First-principles data

[CCSD(T)//ωB97X-D3(BJ)] H-loss channel forming GaH⁻ in DEA to gaseous GaH2 (remark: not checked against measurements): thermochemical onset at 0 K = 1.52 eV